Formula; Symmetry; System; Theory; Remark; Result
γ-TeO₂; P2₁2₁2₁, #19; -1.2% uniaxial strain along [100]; MS0; -; "strain-induced change in total energy 0.502 meV per atom; stress along the uniaxial loading direction (positive for tension) -0.627 GPa"
t-Se; -; +2% uniaxial strain along [0001]; LDA; doubtful: it relaxed to a cell whose proportions differ from the given one's by over 8%; "strain-induced change in total energy 2.244 meV per atom; stress along the uniaxial loading direction (positive for tension) 1.581 GPa"
N4 Ti4 Zr1; I4/m, #87; -4.5% biaxial strain in the (001) plane; MACE-MPA-0 (machine-learned potential); -; "strain-induced change in total energy 81.43 meV per atom; half-trace of the in-plane stress tensor (compression negative) -28.54 GPa"
3R-MoSSe; -; +0.75% biaxial strain in the (0001) plane; rev-vdW-DF2; -; "strain-induced change in total energy 1.471 meV per atom; half-trace of the in-plane stress tensor (compression negative) 1.744 GPa"
wurtzite MgSe; P63mc; +2% biaxial strain in the (0001) plane, other dimensions held; r2SCAN+D3(BJ)-ATM; -; "strain-induced change in total energy 7.402 meV per atom; half-trace of the in-plane stress tensor (compression negative) 2.196 GPa"
Bi3 O2 S3; I4/mmm, #139; +1.5% uniaxial strain along [100]; PET-OMAD-S+D3(BJ) (machine-learned potential); -; "strain-induced change in total energy 1.088 meV per atom; stress along the uniaxial loading direction (positive for tension) 1.191 GPa"
Au1 Br1 Ca2 O2; R-3m, #166; -4.5% biaxial strain in the (0001) plane, other dimensions held; LDA; -; "strain-induced change in total energy 44.54 meV per atom; half-trace of the in-plane stress tensor (compression negative) -9.384 GPa"
HgZnSSe; P3m1; +2% biaxial strain in the (0001) plane; Stillinger-Weber (force field); -; "strain-induced change in total energy 6.745 meV per atom; half-trace of the in-plane stress tensor (compression negative) 2.286 GPa"
coesite (SiO₂); -; +1.2% biaxial strain in the (100) plane; r2SCAN; -; "strain-induced change in total energy 2.261 meV per atom; half-trace of the in-plane stress tensor (compression negative) 2.581 GPa"
cubic MgO₂; -; -1.5% biaxial strain in the (001) plane; PBEsol+D3(BJ); -; "strain-induced change in total energy 4.060 meV per atom; half-trace of the in-plane stress tensor (compression negative) -4.799 GPa"
Al3 C2 N1 Ti6; Cm, #8; +1.2% biaxial strain in the (010) plane; MACE-MPA-0 (machine-learned potential); -; "strain-induced change in total energy 3.542 meV per atom; half-trace of the in-plane stress tensor (compression negative) 3.416 GPa"
InAl2As3; Imm2; -3.6% biaxial strain in the (001) plane, other dimensions held; PBEsol; -; "strain-induced change in total energy 32.22 meV per atom; half-trace of the in-plane stress tensor (compression negative) -6.292 GPa"
Al3 Nb2 Ta1 Ti3 W3; Imm2, #44; -1% biaxial strain in the (001) plane; HSE06; -; "strain-induced change in total energy 2.285 meV per atom; half-trace of the in-plane stress tensor (compression negative) -2.181 GPa"
Al3 As1 P2; Imm2, #44; +1.5% biaxial strain in the (100) plane, other dimensions held; mBEEF; -; "strain-induced change in total energy 5.964 meV per atom; half-trace of the in-plane stress tensor (compression negative) 2.978 GPa"
Ag1 Al1 Cd2 Te4; I-42m, #121; +1.5% biaxial strain in the (001) plane; r2SCAN+D3(BJ)-ATM; -; "strain-induced change in total energy 1.836 meV per atom; half-trace of the in-plane stress tensor (compression negative) 0.596 GPa"
Hf1 N2 S1 Ti1; I4mm, #107; +0.5% biaxial strain in the (001) plane; r2SCAN; -; "strain-induced change in total energy 0.605 meV per atom; half-trace of the in-plane stress tensor (compression negative) 1.073 GPa"
Au1 Pd3 W2; Pmm2, #25; +2.4% uniaxial strain along [001]; CHGNet 0.3.0 (machine-learned potential); -; "strain-induced change in total energy 1.598 meV per atom; stress along the uniaxial loading direction (positive for tension) 1.305 GPa"
Al2 Ga1 P3; Imm2, #44; +3% biaxial strain in the (001) plane, other dimensions held; r2SCAN; -; "strain-induced change in total energy 21.93 meV per atom; half-trace of the in-plane stress tensor (compression negative) 5.441 GPa"
spinel ZnGa₂O₄; Fd-3m, #227; +3% uniaxial strain along [110]; BEEF-vdW; -; "strain-induced change in total energy 5.953 meV per atom; stress along the uniaxial loading direction (positive for tension) 5.911 GPa"
As1 Cs2 F6 Rb1; Fm-3m, #225; -0.8% uniaxial strain along [110]; PET-MAD-S 1.6 (machine-learned potential); -; "strain-induced change in total energy 0.114 meV per atom; stress along the uniaxial loading direction (positive for tension) -0.219 GPa"
ZnInAsSe; R3m; -1% biaxial strain in the (0001) plane; PBEsol+D3; -; "strain-induced change in total energy 1.920 meV per atom; half-trace of the in-plane stress tensor (compression negative) -1.232 GPa"
scheelite CaWO₄; -; -2% uniaxial strain along [001]; optB88-vdW; -; "strain-induced change in total energy 1.875 meV per atom; stress along the uniaxial loading direction (positive for tension) -2.294 GPa"
Pt1 S6 Sn1 Zr1; P3m1, #156; +0.75% shear strain between [11-20] and [1-100]; rVV10; -; "strain-induced change in total energy 0.203 meV per atom; stress in shear 0.396 GPa"
Nb1 Se4 Y1; C2/c, #15; +2% biaxial strain in the (010) plane; PET-MAD-S 1.6 (machine-learned potential); -; "strain-induced change in total energy 7.369 meV per atom; half-trace of the in-plane stress tensor (compression negative) 2.354 GPa"